Calculated properties

A surface Si atom (bonded to 3 Si, and to C of the adsorbate; 0.2 Å below the adsorbate-free surface's top heavy atom) beside reacted AlMe2Cl (split into CH3AlCl (on Si) and CH3 (on Si)) on p(2×2) asymmetric-dimer reconstruction of clean Si(100) (surface coverage 0.85 nm⁻²) was studied in r2SCAN ΔSCF on r2SCAN+rVV10 geometries (remark: its lab check passed, but had no case like this; other products may be lower), where its Si 2p3/2 BE (vs. E_vac of the adsorbate-free surface, one-point calibration to experiment) equals 104.45 eV, its ΔBE(Si 2p3/2) vs. the substrate peak equals 0.20 eV, its initial-state Si 2p3/2 chemical shift referenced to the substrate signal equals -0.01 eV and its ΔBE_final(Si 2p3/2) vs. substrate peak equals 0.21 eV.

A surface Si atom (bonded to 3 Co and 3 Si, and to Cl of the adsorbate; level with the adsorbate-free surface's top heavy atom) beside reacted SiH2Cl2 (split into ClH2Si (on Co and Si) and Cl (on Co and Si)) on Si-terminated bare CoSi2(111) surface (outermost trilayer Si-Co-Si) (surface coverage 0.91 nm⁻²) was studied in PBEsol ΔSCF on r2SCAN+rVV10 geometries (remark: its lab check passed, but had no case like this; other products may be lower), where its silicon 2p3/2 electron binding energy below the Fermi level after calibration against a single experimental peak equals 99.78 eV and its ΔBE(Si 2p3/2) vs. the substrate peak equals 0.20 eV.

Within PBEsol ΔSCF on r2SCAN+rVV10 geometries, a Si atom (in Cl4HOSi2; bonded to 3 Cl and Si) of the adsorbed product of the step O-Si(SiCl3)Cl2* + H2O → O-Si(SiCl3)Cl(OH)* + HCl (earlier: Si2Cl6 binds at O-H and loses Cl as HCl; SiCl3 = trichlorosilyl) on amorphous SiO2 with 4.1 OH groups/nm² (surface coverage 0.69 nm⁻²) (remark: its lab check passed, but had no case like this; one small patch, and a learned potential made the glass; the surface is metastable, as it has a lower form; the product may have lower forms) is found to have a Si 2p3/2 BE (vs. E_vac of the adsorbate-free surface, one-point calibration to experiment) of 108.36 eV and a ΔBE(Si 2p3/2) vs. the substrate peak of -0.22 eV.

A surface Si atom (bonded to 4 Ni and Si, and to W of the adsorbate; 0.1 Å above the adsorbate-free surface's top heavy atom) beside reacted WF6 (split into F5W (on Si) and F (on Si)) on bare NiSi(010), in the setting Pnma, whose b is the shortest axis (coverage 0.89 per nm²) was studied in r2SCAN ΔSCF on r2SCAN+rVV10 geometries (remark: its lab check passed, but had no case like this; the thin slab distorts; the surface is metastable, as it has a lower form; other products may be lower), where its silicon 2p3/2 electron binding energy below the Fermi level after calibration against a single experimental peak equals 98.93 eV, its ΔBE(Si 2p3/2) vs. the substrate peak equals -0.63 eV, its initial-state Si 2p3/2 chemical shift referenced to the substrate signal equals -0.65 eV and its ΔBE_final(Si 2p3/2) vs. substrate peak equals 0.02 eV.